Relaxed structures from a DFT study of Fe at the coincidence interface of Cu(111) with Ti-terminated TiN(111)

They can include metastable forms and reference structures, such as a clean host or a free molecule. Learned potentials proposed many of the starting structures, and made any amorphous part.

A periodic cell (Cu83FeN27Ti36, net moment 2.3 μB), relaxed in r2SCAN with the first 30 atoms held:
147
Lattice="7.5849 4.3791 0 -7.5849 4.3791 0 0 0 24.2582" pbc="T T T"
N 0.834 1.48 19.421
N -1.695 2.94 19.379
N 3.362 2.94 19.379
N -4.223 4.399 19.422
N 0.834 4.399 19.422
N 5.89 4.399 19.422
N -1.695 5.859 19.421
N 3.362 5.859 19.421
N 0.834 7.319 19.379
Ti -2.522 1.507 20.564
Ti 2.535 1.507 20.564
Ti -0.041 2.94 20.564
Ti 5.016 2.94 20.564
Ti -2.522 4.372 20.564
Ti 2.535 4.372 20.564
Ti 0.006 5.886 20.564
Ti 2.488 7.319 20.564
Ti 0.006 8.751 20.564
Cu -0.501 0.865 22.843
Cu -4.088 2.943 22.843
Cu -1.695 2.94 22.771
Cu 0.969 2.943 22.843
Cu 3.362 2.94 22.771
Cu -5.552 5.01 22.843
Cu -0.495 5.01 22.843
Cu 4.561 5.01 22.843
Cu -3.029 5.244 22.843
Cu 2.027 5.244 22.843
Cu -1.56 7.322 22.843
Cu 0.834 7.319 22.771
Cu -2.947 2.184 0.654
Cu -0.432 2.237 0.654
Cu 2.109 2.185 0.654
Cu -6.791 4.389 0.652
Cu -4.232 4.397 0.659
Cu -1.735 4.389 0.653
Cu 0.824 4.397 0.658
Cu 3.322 4.389 0.653
Cu 5.88 4.397 0.658
Cu -2.961 6.616 0.654
Cu -0.419 6.565 0.655
Cu 2.096 6.617 0.653
Cu -1.709 1.475 2.719
Cu 0.814 1.474 2.713
Cu -5.509 3.67 2.718
Cu -2.982 3.659 2.719
Cu -0.453 3.669 2.719
Cu 2.075 3.66 2.72
Cu 4.604 3.669 2.719
Cu -4.238 5.855 2.717
Cu -1.714 5.853 2.712
Cu 0.819 5.854 2.718
Cu 3.342 5.853 2.712
Cu -0.454 8.04 2.719
Cu -0.458 0.743 4.78
Cu -4.253 2.933 4.781
Cu -1.723 2.934 4.779
Cu 0.804 2.933 4.779
Cu 3.334 2.934 4.779
Cu -5.513 5.124 4.779
Cu -2.988 5.123 4.776
Cu -0.457 5.124 4.78
Cu 2.071 5.122 4.781
Cu 4.599 5.125 4.778
Cu -1.724 7.312 4.78
Cu 0.805 7.312 4.776
Cu -2.997 2.207 6.841
Cu -0.468 2.2 6.841
Cu 2.06 2.207 6.84
Cu -6.78 4.389 6.834
Cu -4.258 4.392 6.849
Cu -1.727 4.395 6.835
Cu 0.799 4.391 6.849
Cu 3.333 4.392 6.84
Cu 5.855 4.393 6.848
Cu -2.999 6.578 6.84
Cu -0.468 6.585 6.842
Cu 2.058 6.576 6.841
Cu -1.768 1.483 8.909
Cu 0.783 1.464 8.895
Cu -5.522 3.629 8.906
Cu -0.473 3.638 8.905
Cu 4.592 3.635 8.907
Cu -2.979 3.683 8.905
Cu 2.074 3.677 8.909
Cu 3.317 5.848 8.896
Cu -4.298 5.859 8.908
Cu -1.746 5.851 8.897
Cu 0.759 5.854 8.912
Cu -0.449 8.057 8.901
Cu -0.55 0.836 10.973
Cu -4.142 2.923 10.963
Fe 0.887 2.931 11.006
Cu -5.604 5.017 10.976
Cu -0.564 5.028 10.979
Cu 4.508 5.018 10.979
Cu -3.081 5.225 10.979
Cu 1.991 5.222 10.977
Cu -1.613 7.305 10.962
Cu -1.739 2.933 11.071
Cu 3.324 2.934 11.059
Cu 0.798 7.308 11.063
Ti -2.514 1.501 13.262
Ti 2.534 1.511 13.258
Ti -0.024 2.934 13.264
Ti 5.022 2.936 13.259
Ti -7.566 4.375 13.26
Ti -2.51 4.373 13.263
Ti 2.537 4.366 13.262
Ti 0.017 5.88 13.26
Ti 2.497 7.316 13.263
N -0.842 1.464 14.424
N -3.383 2.937 14.417
N 1.675 2.938 14.438
N -5.896 4.407 14.418
N -0.84 4.41 14.423
N 4.217 4.405 14.419
N -3.368 5.849 14.419
N 1.688 5.848 14.419
N -0.855 7.317 14.413
Ti 0.838 1.475 15.643
Ti -1.692 2.939 15.647
Ti 3.372 2.938 15.648
Ti -4.217 4.399 15.636
Ti 0.838 4.401 15.642
Ti 5.896 4.395 15.638
Ti -1.689 5.861 15.639
Ti 3.367 5.857 15.639
Ti 0.84 7.317 15.644
N -0.006 0.018 16.914
N -2.533 1.478 16.913
N 2.523 1.479 16.913
N -5.062 2.939 16.912
N -0.006 2.939 16.914
N 5.05 2.939 16.915
N -2.534 4.398 16.913
N 2.523 4.398 16.914
N -0.006 5.859 16.914
Ti -0.849 1.475 18.185
Ti -3.384 2.939 18.184
Ti 1.672 2.939 18.185
Ti -5.905 4.402 18.185
Ti -0.848 4.403 18.185
Ti 4.208 4.403 18.185
Ti -3.377 5.853 18.185
Ti 1.68 5.854 18.185
Ti -0.856 7.318 18.184

A periodic cell (Cu83FeN27Ti36, net moment 2.3 μB), relaxed in r2SCAN with the first 30 atoms held:
147
Lattice="7.5849 4.3791 0 -7.5849 4.3791 0 0 0 24.2582" pbc="T T T"
N 0.834 1.48 19.421
N -1.695 2.94 19.379
N 3.362 2.94 19.379
N -4.223 4.399 19.422
N 0.834 4.399 19.422
N 5.89 4.399 19.422
N -1.695 5.859 19.421
N 3.362 5.859 19.421
N 0.834 7.319 19.379
Ti -2.522 1.507 20.564
Ti 2.535 1.507 20.564
Ti -0.041 2.94 20.564
Ti 5.016 2.94 20.564
Ti -2.522 4.372 20.564
Ti 2.535 4.372 20.564
Ti 0.006 5.886 20.564
Ti 2.488 7.319 20.564
Ti 0.006 8.751 20.564
Cu -0.501 0.865 22.843
Cu -4.088 2.943 22.843
Cu -1.695 2.94 22.771
Cu 0.969 2.943 22.843
Cu 3.362 2.94 22.771
Cu -5.552 5.01 22.843
Cu -0.495 5.01 22.843
Cu 4.561 5.01 22.843
Cu -3.029 5.244 22.843
Cu 2.027 5.244 22.843
Cu -1.56 7.322 22.843
Cu 0.834 7.319 22.771
Cu -2.933 2.187 0.653
Cu -0.419 2.239 0.654
Cu 2.123 2.187 0.653
Cu -6.777 4.391 0.655
Cu -4.22 4.399 0.658
Cu -1.721 4.391 0.654
Cu 0.837 4.399 0.658
Cu 3.335 4.391 0.654
Cu 5.893 4.399 0.658
Cu -2.947 6.618 0.653
Cu -0.406 6.567 0.653
Cu 2.109 6.618 0.654
Cu -1.684 1.479 2.719
Cu 0.838 1.478 2.712
Cu -5.484 3.673 2.719
Cu -2.958 3.663 2.719
Cu -0.428 3.673 2.719
Cu 2.099 3.663 2.719
Cu 4.629 3.673 2.718
Cu -4.212 5.859 2.717
Cu -1.689 5.857 2.712
Cu 0.844 5.858 2.719
Cu 3.368 5.858 2.712
Cu -0.429 8.043 2.719
Cu -0.422 0.749 4.781
Cu -4.215 2.939 4.782
Cu -1.686 2.94 4.777
Cu 0.841 2.939 4.781
Cu 3.37 2.94 4.779
Cu -5.478 5.131 4.776
Cu -2.95 5.128 4.78
Cu -0.421 5.13 4.78
Cu 2.108 5.128 4.777
Cu 4.635 5.13 4.779
Cu -1.688 7.317 4.778
Cu 0.842 7.319 4.78
Cu -2.947 2.214 6.841
Cu -0.422 2.208 6.841
Cu 2.107 2.216 6.841
Cu -6.734 4.401 6.84
Cu -4.213 4.4 6.845
Cu -1.679 4.398 6.84
Cu 0.849 4.4 6.845
Cu 3.381 4.4 6.841
Cu 5.903 4.396 6.845
Cu -2.95 6.584 6.841
Cu -0.421 6.592 6.84
Cu 2.109 6.584 6.84
Cu -1.704 1.486 8.905
Cu 0.846 1.482 8.899
Cu -5.47 3.643 8.905
Cu -0.41 3.645 8.905
Cu 4.648 3.637 8.907
Cu -2.928 3.687 8.906
Cu 2.135 3.692 8.907
Cu -4.239 5.868 8.906
Cu -1.68 5.857 8.899
Cu 0.825 5.87 8.904
Cu 3.379 5.861 8.9
Cu -0.396 8.064 8.905
Cu -0.466 0.846 10.966
Cu -4.098 2.943 10.97
Cu 0.977 2.94 10.973
Cu -5.536 5.026 10.97
Cu -0.465 5.033 10.964
Cu 4.581 5.018 10.968
Cu -3.002 5.243 10.969
Cu 2.063 5.242 10.972
Cu -1.557 7.312 10.976
Fe -1.68 2.941 11.103
Cu 3.377 2.94 11.065
Cu 0.848 7.319 11.066
Ti -2.517 1.515 13.253
Ti 2.538 1.508 13.265
Ti -0.049 2.933 13.253
Ti 5.016 2.936 13.266
Ti -2.512 4.361 13.252
Ti 2.539 4.365 13.265
Ti 0.008 5.885 13.26
Ti 2.49 7.313 13.261
Ti 0.01 8.747 13.261
N -0.847 1.469 14.423
N -3.388 2.938 14.424
N 1.67 2.937 14.421
N -5.902 4.406 14.418
N -0.845 4.404 14.423
N 4.21 4.404 14.419
N -3.375 5.849 14.42
N 1.683 5.847 14.419
N -0.861 7.316 14.42
Ti 0.837 1.479 15.639
Ti 3.364 2.938 15.649
Ti -4.222 4.4 15.638
Ti 0.837 4.397 15.638
Ti 5.89 4.396 15.639
Ti -1.695 5.858 15.639
Ti 3.363 5.855 15.639
Ti 0.836 7.317 15.646
Ti -1.693 2.938 15.65
N -0.009 0.019 16.912
N -2.537 1.478 16.914
N 2.52 1.478 16.914
N -5.065 2.938 16.912
N -0.008 2.938 16.914
N 5.048 2.938 16.915
N -2.537 4.398 16.914
N 2.52 4.398 16.914
N -0.008 5.858 16.912
Ti -0.85 1.475 18.185
Ti -3.385 2.939 18.184
Ti 1.671 2.939 18.185
Ti -5.906 4.403 18.185
Ti -0.849 4.403 18.185
Ti 4.207 4.403 18.185
Ti -3.378 5.854 18.185
Ti 1.679 5.854 18.185
Ti -0.857 7.318 18.184

A periodic cell (Cu83FeN27Ti36, net moment 3 μB), relaxed in r2SCAN with the first 30 atoms held:
147
Lattice="7.5849 4.3791 0 -7.5849 4.3791 0 0 0 24.2582" pbc="T T T"
N 0.834 1.48 19.421
N -1.695 2.94 19.379
N 3.362 2.94 19.379
N -4.223 4.399 19.422
N 0.834 4.399 19.422
N 5.89 4.399 19.422
N -1.695 5.859 19.421
N 3.362 5.859 19.421
N 0.834 7.319 19.379
Ti -2.522 1.507 20.564
Ti 2.535 1.507 20.564
Ti -0.041 2.94 20.564
Ti 5.016 2.94 20.564
Ti -2.522 4.372 20.564
Ti 2.535 4.372 20.564
Ti 0.006 5.886 20.564
Ti 2.488 7.319 20.564
Ti 0.006 8.751 20.564
Cu -0.501 0.865 22.843
Cu -4.088 2.943 22.843
Cu -1.695 2.94 22.771
Cu 0.969 2.943 22.843
Cu 3.362 2.94 22.771
Cu -5.552 5.01 22.843
Cu -0.495 5.01 22.843
Cu 4.561 5.01 22.843
Cu -3.029 5.244 22.843
Cu 2.027 5.244 22.843
Cu -1.56 7.322 22.843
Cu 0.834 7.319 22.771
Cu -2.933 2.187 0.653
Cu -0.419 2.239 0.654
Cu 2.123 2.187 0.654
Cu -6.778 4.39 0.654
Cu -4.22 4.399 0.658
Cu -1.721 4.39 0.655
Cu 0.837 4.398 0.658
Cu 3.335 4.39 0.654
Cu 5.894 4.399 0.658
Cu -2.948 6.618 0.654
Cu -0.405 6.567 0.654
Cu 2.11 6.618 0.654
Cu -1.684 1.479 2.72
Cu 0.839 1.477 2.711
Cu -5.485 3.672 2.72
Cu -2.959 3.663 2.717
Cu -0.428 3.672 2.72
Cu 2.099 3.662 2.721
Cu 4.63 3.673 2.717
Cu -4.214 5.858 2.72
Cu -1.69 5.856 2.712
Cu 0.844 5.856 2.716
Cu 3.367 5.856 2.712
Cu -0.429 8.042 2.721
Cu -0.421 0.749 4.781
Cu -4.217 2.937 4.781
Cu -1.69 2.941 4.778
Cu 0.841 2.936 4.782
Cu 3.374 2.941 4.777
Cu -5.479 5.128 4.78
Cu -2.952 5.128 4.78
Cu -0.421 5.127 4.779
Cu 2.107 5.125 4.78
Cu 4.636 5.13 4.78
Cu -1.686 7.318 4.781
Cu 0.842 7.313 4.777
Cu -2.952 2.214 6.842
Cu -0.425 2.209 6.841
Cu 2.113 2.213 6.841
Cu -6.737 4.392 6.84
Cu -4.213 4.397 6.849
Cu -1.682 4.401 6.839
Cu 0.847 4.396 6.849
Cu 3.381 4.399 6.842
Cu 5.903 4.399 6.85
Cu -2.946 6.585 6.84
Cu -0.421 6.587 6.839
Cu 2.107 6.58 6.842
Cu -1.719 1.488 8.911
Fe 0.847 1.478 8.91
Cu -5.462 3.628 8.911
Cu -0.419 3.65 8.905
Cu 4.646 3.638 8.909
Cu -2.926 3.688 8.909
Cu 2.136 3.696 8.912
Cu -4.225 5.866 8.905
Cu -1.681 5.857 8.901
Cu 0.819 5.865 8.909
Cu 3.376 5.857 8.902
Cu -0.402 8.055 8.906
Cu -0.485 0.854 10.972
Cu -4.074 2.929 10.982
Cu 0.972 2.948 10.976
Cu -5.523 5.012 10.97
Cu -0.48 5.021 10.974
Cu 4.57 5.013 10.977
Cu -2.998 5.24 10.976
Cu 2.054 5.25 10.979
Cu -1.556 7.311 10.979
Cu -1.676 2.938 11.065
Cu 3.372 2.933 11.064
Cu 0.844 7.323 11.065
Ti -2.52 1.507 13.264
Ti 2.536 1.508 13.26
Ti -0.04 2.934 13.261
Ti 5.017 2.937 13.261
Ti -2.519 4.366 13.261
Ti 2.539 4.368 13.265
Ti 0.01 5.886 13.261
Ti 2.49 7.314 13.265
Ti 0.012 8.747 13.26
N -0.845 1.467 14.421
N -3.39 2.938 14.422
N 1.666 2.938 14.422
N -5.901 4.407 14.42
N -0.845 4.406 14.418
N 4.212 4.406 14.42
N -3.374 5.847 14.419
N 1.683 5.847 14.421
N -0.861 7.317 14.42
Ti 0.835 1.478 15.64
Ti -1.693 2.939 15.646
Ti 3.364 2.938 15.646
Ti -4.221 4.398 15.639
Ti 0.835 4.398 15.639
Ti 5.892 4.397 15.639
Ti -1.693 5.857 15.639
Ti 3.364 5.857 15.641
Ti 0.835 7.318 15.646
N -0.009 0.019 16.913
N -2.536 1.479 16.913
N 2.52 1.479 16.913
N -5.065 2.939 16.914
N -0.008 2.938 16.913
N 5.048 2.938 16.913
N -2.537 4.398 16.913
N 2.519 4.398 16.913
N -0.008 5.858 16.913
Ti -0.85 1.475 18.185
Ti -3.385 2.939 18.185
Ti 1.671 2.939 18.185
Ti -5.906 4.403 18.185
Ti -0.85 4.403 18.185
Ti 4.207 4.403 18.185
Ti -3.378 5.854 18.185
Ti 1.679 5.854 18.185
Ti -0.857 7.318 18.185

A periodic cell (Cu83FeN27Ti36, net moment 3.1 μB), relaxed in r2SCAN with the first 30 atoms held:
147
Lattice="7.5849 4.3791 0 -7.5849 4.3791 0 0 0 24.2582" pbc="T T T"
N 0.834 1.48 19.421
N -1.695 2.94 19.379
N 3.362 2.94 19.379
N -4.223 4.399 19.422
N 0.834 4.399 19.422
N 5.89 4.399 19.422
N -1.695 5.859 19.421
N 3.362 5.859 19.421
N 0.834 7.319 19.379
Ti -2.522 1.507 20.564
Ti 2.535 1.507 20.564
Ti -0.041 2.94 20.564
Ti 5.016 2.94 20.564
Ti -2.522 4.372 20.564
Ti 2.535 4.372 20.564
Ti 0.006 5.886 20.564
Ti 2.488 7.319 20.564
Ti 0.006 8.751 20.564
Cu -0.501 0.865 22.843
Cu -4.088 2.943 22.843
Cu -1.695 2.94 22.771
Cu 0.969 2.943 22.843
Cu 3.362 2.94 22.771
Cu -5.552 5.01 22.843
Cu -0.495 5.01 22.843
Cu 4.561 5.01 22.843
Cu -3.029 5.244 22.843
Cu 2.027 5.244 22.843
Cu -1.56 7.322 22.843
Cu 0.834 7.319 22.771
Cu -2.937 2.189 0.653
Cu -0.423 2.24 0.654
Cu 2.118 2.188 0.653
Cu -6.782 4.393 0.653
Cu -4.223 4.4 0.658
Cu -1.726 4.392 0.654
Cu 0.833 4.401 0.658
Cu 3.331 4.392 0.654
Cu 5.889 4.401 0.658
Cu -2.951 6.619 0.653
Cu -0.41 6.567 0.653
Cu 2.105 6.619 0.653
Cu -1.692 1.482 2.719
Cu 0.83 1.48 2.713
Cu -5.492 3.676 2.718
Cu -2.965 3.666 2.719
Cu -0.436 3.675 2.717
Cu 2.091 3.666 2.719
Cu 4.621 3.675 2.718
Cu -4.222 5.862 2.716
Cu -1.698 5.859 2.712
Cu 0.836 5.86 2.719
Cu 3.361 5.86 2.709
Cu -0.437 8.044 2.717
Cu -0.433 0.749 4.779
Cu -4.227 2.943 4.779
Cu -1.697 2.943 4.78
Cu 0.828 2.942 4.781
Cu 3.357 2.944 4.778
Cu -5.491 5.134 4.778
Cu -2.965 5.134 4.776
Cu -0.434 5.132 4.778
Cu 2.098 5.133 4.776
Cu 4.624 5.134 4.779
Cu -1.7 7.321 4.779
Cu 0.83 7.321 4.778
Cu -2.965 2.219 6.841
Cu -0.436 2.205 6.843
Cu 2.09 2.22 6.841
Cu -6.749 4.399 6.838
Cu -4.231 4.406 6.845
Cu -1.699 4.407 6.837
Cu 0.834 4.408 6.845
Cu 3.366 4.406 6.839
Cu 5.885 4.4 6.846
Cu -2.969 6.591 6.838
Cu -0.438 6.597 6.839
Cu 2.094 6.592 6.838
Cu -1.737 1.481 8.908
Cu 0.835 1.468 8.9
Cu -5.484 3.643 8.909
Fe -0.427 3.647 8.915
Cu 4.625 3.644 8.908
Cu -2.952 3.693 8.905
Cu 2.122 3.692 8.908
Cu -4.258 5.871 8.907
Cu -1.708 5.873 8.897
Cu 0.802 5.884 8.905
Cu 3.353 5.86 8.901
Cu -0.415 8.074 8.906
Cu -0.497 0.863 10.975
Cu -4.098 2.935 10.975
Cu 0.956 2.931 10.972
Cu -5.556 5.017 10.98
Cu -0.516 5.043 10.973
Cu 4.548 5.021 10.979
Cu -3.026 5.24 10.972
Cu 2.025 5.237 10.974
Cu -1.575 7.327 10.973
Cu -1.697 2.943 11.06
Cu 3.358 2.938 11.067
Cu 0.83 7.319 11.067
Ti -2.518 1.503 13.267
Ti 2.54 1.505 13.266
Ti -0.038 2.935 13.257
Ti 5.019 2.933 13.262
Ti -2.515 4.367 13.259
Ti 2.542 4.367 13.262
Ti 0.014 5.885 13.27
Ti 2.491 7.313 13.262
Ti 0.013 8.746 13.262
N -0.843 1.467 14.42
N -3.387 2.936 14.422
N 1.669 2.936 14.421
N -5.899 4.405 14.42
N -0.843 4.405 14.419
N 4.214 4.404 14.421
N -3.37 5.846 14.421
N 1.687 5.846 14.423
N -0.859 7.316 14.421
Ti 0.837 1.477 15.64
Ti -1.69 2.939 15.646
Ti 3.367 2.938 15.647
Ti -4.22 4.397 15.639
Ti 0.837 4.396 15.639
Ti 5.894 4.397 15.64
Ti -1.691 5.856 15.64
Ti 3.365 5.856 15.641
Ti 0.837 7.318 15.648
N -0.007 0.019 16.914
N -2.535 1.478 16.913
N 2.521 1.478 16.913
N -5.064 2.938 16.914
N -0.008 2.938 16.913
N 5.049 2.938 16.914
N -2.536 4.397 16.913
N 2.521 4.397 16.914
N -0.007 5.857 16.914
Ti -0.849 1.475 18.185
Ti -3.384 2.939 18.184
Ti 1.672 2.938 18.185
Ti -5.906 4.402 18.185
Ti -0.849 4.402 18.185
Ti 4.207 4.402 18.185
Ti -3.377 5.854 18.185
Ti 1.679 5.854 18.185
Ti -0.856 7.318 18.185

A periodic cell (Cu84FeN27Ti36, net moment 2.5 μB), relaxed in r2SCAN with the first 30 atoms held:
148
Lattice="7.5849 4.3791 0 -7.5849 4.3791 0 0 0 24.2582" pbc="T T T"
N 0.834 1.48 19.421
N -1.695 2.94 19.379
N 3.362 2.94 19.379
N -4.223 4.399 19.422
N 0.834 4.399 19.422
N 5.89 4.399 19.422
N -1.695 5.859 19.421
N 3.362 5.859 19.421
N 0.834 7.319 19.379
Ti -2.522 1.507 20.564
Ti 2.535 1.507 20.564
Ti -0.041 2.94 20.564
Ti 5.016 2.94 20.564
Ti -2.522 4.372 20.564
Ti 2.535 4.372 20.564
Ti 0.006 5.886 20.564
Ti 2.488 7.319 20.564
Ti 0.006 8.751 20.564
Cu -0.501 0.865 22.843
Cu -4.088 2.943 22.843
Cu -1.695 2.94 22.771
Cu 0.969 2.943 22.843
Cu 3.362 2.94 22.771
Cu -5.552 5.01 22.843
Cu -0.495 5.01 22.843
Cu 4.561 5.01 22.843
Cu -3.029 5.244 22.843
Cu 2.027 5.244 22.843
Cu -1.56 7.322 22.843
Cu 0.834 7.319 22.771
Cu -2.932 2.188 0.639
Cu -0.418 2.242 0.64
Cu 2.124 2.188 0.64
Cu -6.778 4.392 0.641
Cu -4.219 4.401 0.644
Cu -1.722 4.392 0.641
Cu 0.837 4.401 0.644
Cu 3.335 4.393 0.641
Cu 5.894 4.401 0.644
Cu -2.947 6.622 0.64
Cu -0.404 6.567 0.64
Cu 2.11 6.622 0.64
Cu -1.684 1.481 2.694
Cu 0.839 1.481 2.688
Cu -5.482 3.678 2.694
Cu -2.957 3.666 2.694
Cu -0.427 3.676 2.693
Cu 2.098 3.668 2.694
Cu 4.629 3.677 2.694
Cu -4.213 5.863 2.693
Cu -1.689 5.861 2.685
Cu 0.845 5.862 2.693
Cu 3.368 5.861 2.686
Cu -0.428 8.046 2.694
Cu -0.421 0.753 4.746
Cu -4.213 2.941 4.745
Cu -1.688 2.939 4.739
Cu 0.84 2.943 4.746
Cu 3.366 2.948 4.74
Cu -5.478 5.135 4.746
Cu -2.952 5.134 4.741
Cu -0.422 5.133 4.739
Cu 2.107 5.136 4.744
Cu 4.632 5.133 4.745
Cu -1.687 7.323 4.741
Cu 0.847 7.325 4.739
Cu -2.947 2.207 6.801
Cu -0.423 2.217 6.797
Cu 2.114 2.22 6.798
Cu -6.738 4.401 6.798
Cu -4.215 4.396 6.798
Cu -1.679 4.393 6.777
Cu 0.857 4.407 6.797
Cu 3.367 4.411 6.802
Cu 5.896 4.414 6.799
Cu -2.96 6.599 6.778
Cu -0.409 6.606 6.777
Cu 2.12 6.6 6.8
Cu -1.681 5.866 8.746
Cu 0.848 1.488 8.817
Cu -2.934 3.658 8.826
Cu -0.355 3.695 8.843
Cu 4.621 3.675 8.83
Cu -4.222 5.804 8.846
Cu 0.859 5.886 8.822
Cu -0.463 8.099 8.848
Cu -1.692 1.539 8.891
Cu -5.512 3.641 8.892
Cu 2.164 3.662 8.892
Cu 3.377 5.865 8.886
Cu -2.735 5.007 10.836
Cu -0.404 5.371 10.827
Cu -1.888 7.208 10.84
Cu -3.362 2.561 11.04
Cu 3.886 4.583 11.043
Cu 2.015 6.046 11.039
Cu 3.23 2.383 11.058
Cu -1.128 3.094 11.05
Cu 1.275 3.796 11.123
Cu -4.936 4.324 11.126
Cu 6.202 5.075 11.124
Cu 0.444 7.723 11.056
Fe 0.847 1.474 11.219
Ti 0.005 0.035 13.297
Ti -2.536 1.481 13.281
Ti 2.498 1.478 13.297
Ti -5.068 2.933 13.28
Ti 0.003 2.914 13.296
Ti 5.03 2.949 13.256
Ti -2.539 4.372 13.254
Ti 2.527 4.393 13.281
Ti 0.013 5.865 13.253
N -3.381 2.939 14.436
N -0.851 4.406 14.412
N 4.21 4.396 14.437
N -3.37 5.851 14.414
N 1.676 5.853 14.435
N -0.859 7.31 14.414
N -0.852 1.478 14.457
N 1.679 2.937 14.457
N -5.908 4.394 14.457
Ti -4.215 4.397 15.65
Ti 0.832 4.403 15.649
Ti -1.692 5.856 15.635
Ti 3.364 5.857 15.65
Ti 0.835 1.478 15.676
Ti -1.695 2.945 15.656
Ti 3.371 2.935 15.657
Ti 5.889 4.391 15.65
Ti 0.83 7.311 15.656
N -0.01 0.015 16.926
N -2.536 1.479 16.919
N 2.524 1.479 16.926
N -5.066 2.938 16.919
N -0.011 2.941 16.925
N 5.05 2.935 16.919
N -2.536 4.4 16.919
N 2.52 4.397 16.919
N -0.011 5.857 16.919
Ti -0.851 1.474 18.191
Ti -3.385 2.939 18.189
Ti 1.672 2.94 18.191
Ti -5.906 4.402 18.191
Ti -0.849 4.403 18.188
Ti 4.207 4.402 18.189
Ti -3.377 5.853 18.188
Ti 1.678 5.854 18.189
Ti -0.858 7.317 18.188

A periodic cell (Cu84FeN27Ti36, net moment 2.6 μB), relaxed in r2SCAN with the first 30 atoms held:
148
Lattice="7.5849 4.3791 0 -7.5849 4.3791 0 0 0 24.2582" pbc="T T T"
N 0.834 1.48 19.421
N -1.695 2.94 19.379
N 3.362 2.94 19.379
N -4.223 4.399 19.422
N 0.834 4.399 19.422
N 5.89 4.399 19.422
N -1.695 5.859 19.421
N 3.362 5.859 19.421
N 0.834 7.319 19.379
Ti -2.522 1.507 20.564
Ti 2.535 1.507 20.564
Ti -0.041 2.94 20.564
Ti 5.016 2.94 20.564
Ti -2.522 4.372 20.564
Ti 2.535 4.372 20.564
Ti 0.006 5.886 20.564
Ti 2.488 7.319 20.564
Ti 0.006 8.751 20.564
Cu -0.501 0.865 22.843
Cu -4.088 2.943 22.843
Cu -1.695 2.94 22.771
Cu 0.969 2.943 22.843
Cu 3.362 2.94 22.771
Cu -5.552 5.01 22.843
Cu -0.495 5.01 22.843
Cu 4.561 5.01 22.843
Cu -3.029 5.244 22.843
Cu 2.027 5.244 22.843
Cu -1.56 7.322 22.843
Cu 0.834 7.319 22.771
Cu -2.934 2.183 0.639
Cu -0.418 2.236 0.64
Cu 2.124 2.183 0.641
Cu -6.779 4.387 0.64
Cu -4.22 4.396 0.645
Cu -1.724 4.386 0.641
Cu 0.837 4.395 0.643
Cu 3.334 4.388 0.641
Cu 5.893 4.396 0.645
Cu -2.947 6.616 0.641
Cu -0.406 6.562 0.64
Cu 2.109 6.617 0.641
Cu -1.685 1.474 2.692
Cu 0.841 1.471 2.687
Cu -5.485 3.669 2.696
Cu -2.961 3.656 2.697
Cu -0.428 3.666 2.692
Cu 2.099 3.659 2.693
Cu 4.628 3.667 2.695
Cu -1.692 5.848 2.687
Cu -4.211 5.852 2.697
Cu 0.841 5.85 2.692
Cu 3.364 5.853 2.687
Cu -0.43 8.036 2.691
Cu -0.422 0.742 4.736
Cu -1.689 2.931 4.74
Cu 0.845 2.93 4.741
Cu 3.369 2.932 4.744
Cu -5.474 5.123 4.749
Cu -0.424 5.112 4.743
Cu 2.101 5.121 4.745
Cu 4.629 5.123 4.739
Cu -1.687 7.303 4.739
Cu 0.839 7.306 4.737
Cu -4.222 2.931 4.753
Cu -2.951 5.114 4.752
Cu -2.946 2.211 6.788
Cu -0.409 2.211 6.78
Cu 2.11 2.206 6.805
Cu -6.734 4.376 6.776
Cu -4.211 4.389 6.825
Cu -1.677 4.381 6.808
Cu 0.846 4.384 6.813
Cu 3.357 4.395 6.79
Cu 5.899 4.387 6.772
Cu -2.959 6.574 6.79
Cu -0.415 6.555 6.783
Cu 2.1 6.572 6.806
Cu 0.829 1.415 8.808
Cu -1.646 1.491 8.787
Cu 4.598 3.675 8.796
Cu -1.717 5.867 8.822
Cu 3.423 5.871 8.828
Cu -0.419 7.977 8.778
Cu -5.461 3.595 8.868
Cu -2.902 3.708 8.882
Cu -0.394 3.672 8.906
Cu 2.085 3.662 8.908
Cu 0.86 5.811 8.898
Cu -4.284 5.866 8.886
Cu -0.384 0.487 10.816
Cu 4.834 5.24 10.841
Cu -1.888 7.361 10.835
Cu -1.12 2.694 11.035
Cu 3.294 3.515 11.045
Cu 0.387 6.917 11.028
Fe 1.384 2.107 11.099
Cu 0.857 4.384 11.088
Cu -1.364 5.034 11.072
Cu 2.547 5.954 11.085
Cu -3.399 3.238 11.166
Cu -5.586 4.226 11.154
Cu -3.628 5.631 11.162
Ti 0.019 0.013 13.248
Ti -2.542 1.504 13.255
Ti 2.507 1.494 13.292
Ti -5.069 2.931 13.305
Ti 0.017 2.944 13.274
Ti 5.028 2.924 13.251
Ti -2.528 4.394 13.31
Ti 2.507 4.398 13.287
Ti -0.004 5.841 13.279
N -0.846 1.473 14.408
N -3.379 2.935 14.45
N -5.911 4.398 14.447
N -0.844 4.398 14.448
N 4.208 4.402 14.412
N -3.372 5.861 14.447
N 1.671 5.855 14.448
N -0.855 7.316 14.407
N 1.678 2.945 14.463
Ti 5.892 4.399 15.628
Ti 0.831 1.474 15.654
Ti -1.689 2.933 15.653
Ti 3.374 2.942 15.658
Ti -4.221 4.401 15.656
Ti 0.833 4.402 15.665
Ti -1.691 5.864 15.652
Ti 3.368 5.857 15.653
Ti 0.828 7.32 15.655
N -0.013 0.019 16.918
N -2.533 1.476 16.916
N 2.52 1.482 16.922
N -5.067 2.938 16.922
N -0.01 2.937 16.925
N 5.051 2.943 16.918
N -2.534 4.398 16.922
N 2.522 4.398 16.925
N -0.008 5.861 16.926
Ti -0.85 1.474 18.188
Ti -3.385 2.938 18.19
Ti 1.672 2.938 18.191
Ti -5.906 4.403 18.19
Ti -0.85 4.403 18.192
Ti 4.209 4.403 18.188
Ti -3.378 5.855 18.191
Ti 1.679 5.854 18.192
Ti -0.858 7.319 18.187
